First-principles data

Formula & Space group & System & Functional & Remark & E$_{form}$ [eV atom⁻¹] \\
\hline
RbInAsH & P6$_{3}$mc & - & GGA-PBEsol & - & -0.33 \\
NbPtSi & Pnma & - & HSE06 & - & -0.96 \\
antiperovskite Lu$_{3}$AlC & Pm$\bar{3}$m & - & vdW-DF-C09 & doubtful: it includes the strain energy of another functional's geometry & -0.51 \\
Zr$_{2}$TeSe & Pmc2$_{1}$ & superlattice, 1/1 stacking & r²SCAN & - & -1.20 \\
CoAlSi & P4/nmm & - & r²SCAN & doubtful: it includes the strain energy of another functional's geometry & -0.39 \\
InHSe & P-1 & - & mBEEF & doubtful: it includes the strain energy of another functional's geometry & -0.40 \\
CeAuSi & P6$_{3}$mc & - & MACE-MPA-0 (machine-learned potential) & - & -0.74 \\
TiCo$_{2}$Al$_{2}$ & R3m & - & r²SCAN & doubtful: it includes the strain energy of another functional's geometry & -0.10 \\
Au$_{4}$TiCu & Amm2 & superlattice, 1/1 stacking & mBEEF & doubtful: it includes the strain energy of another functional's geometry & -0.25 \\
CsBrCl2 & R-3m & - & HSE06 & - & -1.14 \\
Cu$_{2}$GeSSe$_{2}$ & Cmc2$_{1}$ & - & rSCAN & - & -0.32 \\
Ti$_{6}$GeSb & Amm2 & superlattice, 1/1 stacking & OFR2 & doubtful: it includes the strain energy of another functional's geometry & -0.39 \\
BaSrAu$_{2}$Si$_{2}$ & P$\bar{6}$m2 & superlattice, 4/4 stacking & SevenNet-l3i5 (machine-learned potential) & - & -0.62 \\
AsTe & Fm-3m & - & PET-OMat-S (machine-learned potential) & - & 0.08 \\
LaYMnRh$_{2}$ & Pmmn & superlattice, 2/2 stacking & PET-OMat-S (machine-learned potential) & - & -0.54 \\
Mg$_{2}$Pd$_{3}$Au$_{3}$ & Pmm2 & superlattice, 1/1 stacking & LAK & doubtful: it includes the strain energy of another functional's geometry & -0.39 \\